DFT results

Compound	Space group	System	observed	Method	Remark	Result
trigonal InAlSb₂	P3m1	(112̄0)-oriented surface, film 9.1 angstroms in thickness	-	PBEsol	-	ionization energy 4.93 eV
monoclinic Pt₃PdGeSi₃	Pm	-	-	PBEsol	-	electronic DOS in a window of about ±0.4 eV centered on the Fermi energy 0.253 states/eV per atom; isotropic shear modulus μ (Hill approximation) 69.97 GPa; Young's modulus E in the Hill approximation 186.0 GPa; polycrystalline Poisson's ratio ν (Hill average) 0.329
α-PtO₂	P3̄m1	two-dimensional (2D) nanosheet, number of layers: 1	-	HSE06@PBE	-	ionization energy 8.17 eV
InGaS2	P-3m1	sheet, 2 layers	-	PBE+D3(BJ)	-	cleavage energy Ecl 0.29 J/m2
trigonal In₂PSb	P3m1	neutral antimony vacancy defect (site 2 of 2), 32-atom supercell, elemental reference states	-	MACE-MPA-0 (machine-learned potential)	-	ΔEf 0.98 eV
rhombohedral SbAs	R3m	-	-	AM05	-	maximum phonon frequency at Γ (simulation cell) 202.4 1/cm
cubic Na₄MoWO₈	F4̄3m	-	-	PBEsol	-	compression modulus 55 GPa
Hf2TiC3	P2/m	-	-	SevenNet-l3i5 (machine-learned potential)	-	compression modulus 236 GPa
triclinic HfSi₂GeO₈	P1̄	-	-	LDA	-	atomic volume 9.1 Å^3/atom
Hf2TiN3	C2/m	(100) surface, 6.6 Å film	-	PET-OMAD-S (machine-learned potential)	-	surface energy per unit area 1.53 J/m2
tetragonal CsHF₂	-	neutral cesium vacancy defect, 32-atom supercell	-	PBEsol	-	calculated widest band gap in the vicinity of the Fermi level 6.650 eV; calculated E_LUMO − E_HOMO 0.000 eV
ilmenite NaSbO₃	R3̄	-	-	LDA	-	heat of formation -1.81 eV/atom
2H-VS₂	-	two-dimensional (2D) nanosheet, number of layers: 1	-	LDA	doubtful	cleavage energy Ecl 0.41 J/m2
Ga₆TeSe₅	-	two-dimensional (2D) nanosheet	-	r2SCAN	-	heat of formation -0.62 eV/atom
Zn2STe	R3m	(11-20) surface, 4.0 Å film	-	PBEsol	-	average distance from each atom to its closest neighbor 2.328 Å; film thickness (nucleus to nucleus) 2.846 Å; minimum interatomic distance 2.247 Å
monoclinic HfZrSe₂Te₂	P2/m	-	-	r2SCAN	-	electronic DOS in a window of about ±0.2 eV centered on the Fermi energy 0.157 states/eV per atom
Sn2Si3Ge5	Cm	Sb substituting for Ge (site 2 of 5), 1 in 15	-	r2SCAN	-	lattice constant a 7.171 Å; b-axis lattice constant 4.127 Å; cell length c 16.85 Å; mean dopant–neighbour distance over the 4 closest atoms 2.712 Å; relative change in mean atomic volume 2.339 %
rhombohedral Na₄O₁₂I₃Br	R3	-	-	MACE-MPA-0 (machine-learned potential)	-	polycrystalline transverse sound velocity 1.941 km/s; Debye characteristic temperature from elastic data 251.2 K
hexagonal Ta₃NbW₂C₆	P6̄2m	-	-	r2SCAN	-	electronic DOS in a window of about ±0.4 eV centered on the Fermi energy 0.593 states/eV per atom; mixing enthalpy with respect to P6̄m2 TaNbC₂ and P6̄m2 TaWC₂ 14.38 meV atom⁻¹
orthorhombic PdSi	Pmmn	(001)-oriented surface, film 20.0 angstroms in thickness	bulk PdSi (B31, Pnma): band gap 0 eV (a metal, no gap)	WC	-	calculated E_gap 0.00 eV
rhombohedral CdZnS₂	R3m	(112̄0)-oriented surface, film 6.0 angstroms in thickness	-	HSE06@PBE	-	calculated smallest direct gap 2.990 eV
Sn₂Ge₂SeS₇	-	two-dimensional (2D) nanosheet	-	PBE	doubtful	ionization energy 6.41 eV
AlB3N4	P63mc	-	-	r2SCAN	-	calculated E_gap 5.60 eV
orthorhombic HfZr₂TiN₂	Amm2	(010)-oriented surface, film 15.2 angstroms in thickness	-	PBEsol	-	average distance from each atom to its closest neighbor 2.158 Å; film thickness (nucleus to nucleus) 14.23 Å; minimum interatomic distance 2.089 Å